{"compound": "YAgOTe", "space_group": "P4/nmm", "method": "r2SCAN meta-GGA", "electron effective mass for density of states calculations [mₑ]": 0.61, "conduction-band effective DOS at 300 K [per cm³]": 1.2e+19, "energy distance from the lowest conduction band to the next [eV]": 0.00, "m_h* [mₑ]": 0.50, "hole DOS effective mass [mₑ]": 2.8, "valence band effective density of states N_v at 300 K [per cm³]": 1.2e+20}
{"compound": "Br2I4Tl2V", "space_group": "C2/m", "method": "r2SCAN+U+rVV10", "electron effective mass for density of states calculations [mₑ]": 3.1, "conduction-band effective DOS at 300 K [per cm³]": 1.4e+20, "energy difference from the first conduction band to the next with the same spin [eV]": 0.00, "energy separation to the opposite-spin conduction band minimum [eV]": 1.22, "m_h* [mₑ]": 1.2, "hole DOS effective mass [mₑ]": 1.9}
{"compound": "MoO4Ta", "space_group": "I4_1md", "method": "r2SCAN+U", "electron effective mass for density of states calculations [mₑ]": 1.3, "conduction-band effective DOS at 300 K [per cm³]": 3.5e+19, "energy difference from the first conduction band to the next with the same spin [eV]": 0.57, "energy separation to the opposite-spin conduction band minimum [eV]": 0.23, "m_h* [mₑ]": 1.3, "hole DOS effective mass [mₑ]": 4.3}
{"compound": "HfO2", "space_group": "P4_2/nmc", "method": "r2SCAN meta-GGA", "electron effective mass for density of states calculations [mₑ]": 1.2, "conduction-band effective DOS at 300 K [per cm³]": 3.3e+19, "energy distance from the lowest conduction band to the next [eV]": 0.00, "m_h* [mₑ]": 1.9, "hole DOS effective mass [mₑ]": 7.0, "valence band effective density of states N_v at 300 K [per cm³]": 4.6e+20}
{"compound": "CoLi3NaO6Te", "space_group": "C2", "method": "r2SCAN+U", "electron effective mass for density of states calculations [mₑ]": 0.68, "conduction-band effective DOS at 300 K [per cm³]": 1.4e+19, "energy difference from the first conduction band to the next with the same spin [eV]": 0.84, "m_h* [mₑ]": 3.8, "hole DOS effective mass [mₑ]": 3.8, "valence band effective density of states N_v at 300 K [per cm³]": 1.9e+20}
{"compound": "Be2O10P3Rb", "space_group": "C2/c", "method": "r2SCAN meta-GGA", "electron effective mass for density of states calculations [mₑ]": 0.54, "conduction-band effective DOS at 300 K [per cm³]": 1e+19, "energy distance from the lowest conduction band to the next [eV]": 1.92, "m_h* [mₑ]": 30, "hole DOS effective mass [mₑ]": 20, "valence band effective density of states N_v at 300 K [per cm³]": 2.2e+21}
{"compound": "Fr2NaUCl6", "space_group": "Fm-3m", "method": "r2SCAN+U", "electron effective mass for density of states calculations [mₑ]": 0.37, "conduction-band effective DOS at 300 K [per cm³]": 5.7e+18, "energy difference from the first conduction band to the next with the same spin [eV]": 0.04, "energy separation to the opposite-spin conduction band minimum [eV]": 0.05, "hole DOS effective mass [mₑ]": 24, "valence band effective density of states N_v at 300 K [per cm³]": 3e+21}
{"compound": "K3O6OsSr2", "space_group": "C2/m", "method": "r2SCAN meta-GGA", "electron effective mass for density of states calculations [mₑ]": 11, "conduction-band effective DOS at 300 K [per cm³]": 9.2e+20, "energy difference from the first conduction band to the next with the same spin [eV]": 0.00, "m_h* [mₑ]": 8.5, "hole DOS effective mass [mₑ]": 15, "valence band effective density of states N_v at 300 K [per cm³]": 1.5e+21}
{"compound": "AgBaS2ScSe", "space_group": "Cmcm", "method": "r2SCAN meta-GGA", "electron effective mass for density of states calculations [mₑ]": 1.2, "conduction-band effective DOS at 300 K [per cm³]": 3.5e+19, "energy distance from the lowest conduction band to the next [eV]": 0.08, "m_h* [mₑ]": 0.84, "hole DOS effective mass [mₑ]": 1.1, "valence band effective density of states N_v at 300 K [per cm³]": 2.9e+19}
{"compound": "Ag2BaO2", "space_group": "I4_1/amd", "method": "r2SCAN meta-GGA", "electron effective mass for density of states calculations [mₑ]": 1.4, "conduction-band effective DOS at 300 K [per cm³]": 3.9e+19, "energy distance from the lowest conduction band to the next [eV]": 0.38, "m_h* [mₑ]": 1.6, "hole DOS effective mass [mₑ]": 2.6, "valence band effective density of states N_v at 300 K [per cm³]": 1.1e+20}
{"compound": "HNSi2Sr6", "space_group": "P2_1/c", "method": "r2SCAN+rVV10", "electron effective mass for density of states calculations [mₑ]": 0.43, "conduction-band effective DOS at 300 K [per cm³]": 7.2e+18, "energy distance from the lowest conduction band to the next [eV]": 0.06, "m_h* [mₑ]": 0.80, "hole DOS effective mass [mₑ]": 1.6, "valence band effective density of states N_v at 300 K [per cm³]": 5.2e+19}
{"compound": "SnC2O4", "space_group": "C2/c", "method": "r2SCAN+rVV10", "electron effective mass for density of states calculations [mₑ]": 8.0, "conduction-band effective DOS at 300 K [per cm³]": 5.7e+20, "energy distance from the lowest conduction band to the next [eV]": 0.02, "m_h* [mₑ]": 1.9, "hole DOS effective mass [mₑ]": 8.1, "valence band effective density of states N_v at 300 K [per cm³]": 5.8e+20}
{"compound": "Zn4Mn5Te3O18", "space_group": "C2/c", "method": "r2SCAN+U", "electron effective mass for density of states calculations [mₑ]": 0.33, "conduction-band effective DOS at 300 K [per cm³]": 4.7e+18, "energy difference from the first conduction band to the next with the same spin [eV]": 1.54, "hole DOS effective mass [mₑ]": 17, "valence band effective density of states N_v at 300 K [per cm³]": 1.7e+21, "E(VB) − E(VB−1) in the spin channel of the valence-band maximum [eV]": 0.05}
{"compound": "AlCdCuTe3", "space_group": "Cm", "method": "r2SCAN+rVV10", "electron effective mass for density of states calculations [mₑ]": 0.13, "conduction-band effective DOS at 300 K [per cm³]": 1.2e+18, "energy distance from the lowest conduction band to the next [eV]": 0.90, "m_h* [mₑ]": 0.45, "hole DOS effective mass [mₑ]": 1.2, "valence band effective density of states N_v at 300 K [per cm³]": 3.3e+19}
{"compound": "KLiCeO3", "space_group": "P21/m", "method": "r2SCAN meta-GGA", "electron effective mass for density of states calculations [mₑ]": 20, "conduction-band effective DOS at 300 K [per cm³]": 2.2e+21, "energy distance from the lowest conduction band to the next [eV]": 0.05, "m_h* [mₑ]": 7.3, "hole DOS effective mass [mₑ]": 14, "valence band effective density of states N_v at 300 K [per cm³]": 1.3e+21}
{"compound": "SrCmIO6", "space_group": "P-31c", "method": "r2SCAN meta-GGA", "electron effective mass for density of states calculations [mₑ]": 0.63, "conduction-band effective DOS at 300 K [per cm³]": 1.3e+19, "energy difference from the first conduction band to the next with the same spin [eV]": 0.42, "m_h* [mₑ]": 12, "hole DOS effective mass [mₑ]": 14, "valence band effective density of states N_v at 300 K [per cm³]": 1.4e+21}
{"compound": "FrH2Na", "space_group": "P4/nmm", "method": "r2SCAN meta-GGA", "electron effective mass for density of states calculations [mₑ]": 1.1, "conduction-band effective DOS at 300 K [per cm³]": 2.9e+19, "energy distance from the lowest conduction band to the next [eV]": 0.00, "m_h* [mₑ]": 1.6, "hole DOS effective mass [mₑ]": 2.8, "valence band effective density of states N_v at 300 K [per cm³]": 1.1e+20}
{"compound": "FeO15P5", "space_group": "P2_1/m", "method": "r2SCAN+U+rVV10", "electron effective mass for density of states calculations [mₑ]": 18, "conduction-band effective DOS at 300 K [per cm³]": 2e+21, "energy difference from the first conduction band to the next with the same spin [eV]": 0.00, "m_h* [mₑ]": 5.3, "in-plane m_h* [mₑ]": 3.7, "hole DOS effective mass [mₑ]": 4.0}
{"compound": "AuN5O14", "space_group": "P2_1/c", "method": "r2SCAN+rVV10", "electron effective mass for density of states calculations [mₑ]": 16, "conduction-band effective DOS at 300 K [per cm³]": 1.7e+21, "energy distance from the lowest conduction band to the next [eV]": 0.00, "m_h* [mₑ]": 27, "hole DOS effective mass [mₑ]": 17, "valence band effective density of states N_v at 300 K [per cm³]": 1.8e+21}
{"compound": "BaCs4O18V6", "space_group": "R3c", "method": "r2SCAN meta-GGA", "electron effective mass for density of states calculations [mₑ]": 7.7, "conduction-band effective DOS at 300 K [per cm³]": 5.4e+20, "energy distance from the lowest conduction band to the next [eV]": 0.00, "hole DOS effective mass [mₑ]": 28, "valence band effective density of states N_v at 300 K [per cm³]": 3.7e+21, "energy spacing of the two uppermost valence bands [eV]": 0.00}
{"compound": "AmCrF6Li", "space_group": "P2_1/c", "method": "r2SCAN+U", "electron effective mass for density of states calculations [mₑ]": 5.5, "conduction-band effective DOS at 300 K [per cm³]": 3.3e+20, "energy difference from the first conduction band to the next with the same spin [eV]": 0.00, "energy separation to the opposite-spin conduction band minimum [eV]": 2.18, "m_h* [mₑ]": 50, "hole DOS effective mass [mₑ]": 19}
{"compound": "C14H14BrNO3", "space_group": "P-1", "method": "r2SCAN+rVV10", "electron effective mass for density of states calculations [mₑ]": 7.2, "conduction-band effective DOS at 300 K [per cm³]": 4.8e+20, "energy distance from the lowest conduction band to the next [eV]": 0.12, "m_h* [mₑ]": 15, "hole DOS effective mass [mₑ]": 14, "valence band effective density of states N_v at 300 K [per cm³]": 1.3e+21}
{"compound": "AgF3Ni", "space_group": "Pnma", "method": "r2SCAN+U", "electron effective mass for density of states calculations [mₑ]": 0.46, "conduction-band effective DOS at 300 K [per cm³]": 7.9e+18, "energy difference from the first conduction band to the next with the same spin [eV]": 1.61, "m_h* [mₑ]": 22, "hole DOS effective mass [mₑ]": 15, "valence band effective density of states N_v at 300 K [per cm³]": 1.5e+21}
{"compound": "Tl2PmDyS4", "space_group": "P2/m", "method": "r2SCAN+rVV10", "electron effective mass for density of states calculations [mₑ]": 1.9, "conduction-band effective DOS at 300 K [per cm³]": 6.4e+19, "energy distance from the lowest conduction band to the next [eV]": 0.02, "m_h* [mₑ]": 0.36, "hole DOS effective mass [mₑ]": 0.38, "valence band effective density of states N_v at 300 K [per cm³]": 6e+18}
{"compound": "C10H13ClN2O4S", "space_group": "C2/m", "method": "r2SCAN+rVV10", "electron effective mass for density of states calculations [mₑ]": 7.7, "conduction-band effective DOS at 300 K [per cm³]": 5.4e+20, "energy distance from the lowest conduction band to the next [eV]": 0.26, "m_h* [mₑ]": 6.0, "hole DOS effective mass [mₑ]": 5.0, "valence band effective density of states N_v at 300 K [per cm³]": 2.8e+20}
{"compound": "KO4Pt2Rb", "space_group": "Amm2", "method": "r2SCAN meta-GGA", "electron effective mass for density of states calculations [mₑ]": 16, "conduction-band effective DOS at 300 K [per cm³]": 1.7e+21, "energy difference from the first conduction band to the next with the same spin [eV]": 0.01, "m_h* [mₑ]": 1.3, "hole DOS effective mass [mₑ]": 8.9, "valence band effective density of states N_v at 300 K [per cm³]": 6.7e+20}
{"compound": "As4GeSnZn2", "space_group": "I-4", "method": "r2SCAN meta-GGA", "electron effective mass for density of states calculations [mₑ]": 0.037, "conduction-band effective DOS at 300 K [per cm³]": 1.8e+17, "energy distance from the lowest conduction band to the next [eV]": 0.97, "m_h* [mₑ]": 0.38, "hole DOS effective mass [mₑ]": 1.2, "valence band effective density of states N_v at 300 K [per cm³]": 3.3e+19}
{"compound": "AgBiS3Sn", "space_group": "P2_1/m", "method": "r2SCAN+rVV10", "electron effective mass for density of states calculations [mₑ]": 1.2, "conduction-band effective DOS at 300 K [per cm³]": 3.4e+19, "energy distance from the lowest conduction band to the next [eV]": 0.13, "m_h* [mₑ]": 0.56, "hole DOS effective mass [mₑ]": 1.2, "valence band effective density of states N_v at 300 K [per cm³]": 3.2e+19}
{"compound": "CdCl6K2Mn", "space_group": "Fm-3m", "method": "r2SCAN+U+rVV10", "electron effective mass for density of states calculations [mₑ]": 0.35, "conduction-band effective DOS at 300 K [per cm³]": 5.1e+18, "energy difference from the first conduction band to the next with the same spin [eV]": 1.15, "m_h* [mₑ]": 0.69, "hole DOS effective mass [mₑ]": 1.5, "valence band effective density of states N_v at 300 K [per cm³]": 4.8e+19}
{"compound": "Ca2Fe2O5", "space_group": "Pbam", "method": "r2SCAN+U", "electron effective mass for density of states calculations [mₑ]": 1.7, "conduction-band effective DOS at 300 K [per cm³]": 5.5e+19, "energy difference from the first conduction band to the next with the same spin [eV]": 0.16, "m_h* [mₑ]": 2.1, "hole DOS effective mass [mₑ]": 9.2, "valence band effective density of states N_v at 300 K [per cm³]": 7e+20}
{"compound": "LiNO3·3H2O", "space_group": "Cmcm", "method": "r2SCAN+rVV10", "electron effective mass for density of states calculations [mₑ]": 3.4, "conduction-band effective DOS at 300 K [per cm³]": 1.6e+20, "energy distance from the lowest conduction band to the next [eV]": 0.22, "m_h* [mₑ]": 15, "hole DOS effective mass [mₑ]": 12, "valence band effective density of states N_v at 300 K [per cm³]": 1e+21}
{"compound": "AgO10P2V2", "space_group": "P2_1/c", "method": "r2SCAN+U", "electron effective mass for density of states calculations [mₑ]": 9.6, "conduction-band effective DOS at 300 K [per cm³]": 7.5e+20, "energy difference from the first conduction band to the next with the same spin [eV]": 0.00, "m_h* [mₑ]": 22, "hole DOS effective mass [mₑ]": 16, "valence band effective density of states N_v at 300 K [per cm³]": 1.6e+21}